DFT results

RPA+rSE@PBEsol//r2SCAN+rVV10 predicts that RuCp2 adsorbed on α-quartz SiO2(0001) with 9.7 geminal silanols per nm² (molecularly adsorbed at 0.70 per nm²) (remark: not checked against measurements) has a binding energy to the surface (negative if bound) of -0.51 eV.
r2SCAN-D4//ωB97X-D3(BJ) predicts that the gas-phase dissociative ionization e⁻ + NiClBr → NiCl + Br⁺ + 2 e⁻ (remark: not checked against measurements) has a thermochemical onset at 0 K of 15.58 eV.
PBEsol on rescaled r2SCAN geometries (VASP) gives In on Ge's site at the intrinsic stacking fault on (111) in Ge (Fd-3m) (charge 0, with its carrier, as in a heavily doped crystal) (remark: not checked against measurements) a segregation energy at the site closest to the fault plane (negative = bound) of -0.084 eV.
r2SCAN meta-GGA gives an O atom (bonded to 4 Ga; 3.18 Å from the defect) at interstitial H (charge +1; as a hydroxyl; nearest metals Ga at 2.4 Å, Ga at 2.5 Å, Ga at 2.6 Å, Ga at 2.6 Å and Ga at 2.7 Å) in non-crystalline Ga2O3 (remark: not checked against measurements; a learned potential made the glass; without the cell's charged background, about 0.2 eV higher per unit of positive charge; with the core hole its sign may differ) an initial-state O 1s core-level binding energy shift relative to the O average in the defect-free film of 0.42 eV and an initial-state ΔBE(O 1s) vs. the same atom without the defect of 0.21 eV.
BEEF-vdW on rescaled rev-vdW-DF2 geometries gives one Cl atom replacing one Si atom 2.7 Å under the Si-terminated (011) face of IrSi (lattice constants ordered b < a < c) (remark: the same calculation in rev-vdW-DF2 missed its lab check on pure metals; a whole plane shifted sideways, so it may depend on the slab's size; reference state: a whole plane shifted sideways, so it may depend on the slab's size) an energy change on moving the impurity to this site from an equivalent site 4.5 Å below the surface of 0.48 eV.
transition-state theory on rev-vdW-DF2//r2SCAN+rVV10 gives the reaction OH* + aniline → NHPh* + H2O on wurtzite CoO(0001) with 5.7 bridging OH per nm² (a model of native cobalt oxide) (1.40 nm² surface unit cell, gas-phase pressure of 10 Pa) (remark: this method missed its lab check on sticking probabilities; includes a rearrangement of the surface; this method nearly closes the oxide's gap) an Arrhenius activation energy referenced to the adsorbed state at 250 °C of 0.61 eV and a lg(k/s⁻¹) for the reaction starting from the adsorbed state, 250 °C of 6.8.
DFT-LDA gives wurtzite GaN doped with Sc (16.7% of all cation sites), with the dopants restricted to alternating c-planes (Ga40Sc8N48 periodic cell, no epitaxial constraint, relaxed lattice, free of domain walls) (remark: the same calculation in r2SCAN+rVV10 missed its lab check) a piezoelectric strain constant d33 of 5.1 pm/V, a piezoelectric strain constant d31 of -2.3 pm/V, a piezoelectric strain constant d15 of -4.0 pm/V and a clamped-film piezoelectric coefficient d33,f along c of 3.41 pm/V.
a mean-field microkinetic model on optB88-vdW//rev-vdW-DF2 (worse than guessing on published processes) predicts that thermal (plasma-free) ALD of Mo on Mo(110), MoO2I2 + SiH4 chemistry (doses: 10 Pa for 2 s then 100 Pa for 10 s, with 5 s purges) (remark: this model missed its lab check; saturation is unsure, as dense layers rebuild the surface; no growth of Mo, with solid Si favoured; that may be false, as this functional puts deposition too far uphill) has a net GPC (Mo, 200 °C) of 0.00 atoms/nm², a net GPC (Mo, 300 °C) of 0.00 atoms/nm² and a net GPC (Mo, 400 °C) of 0.00 atoms/nm².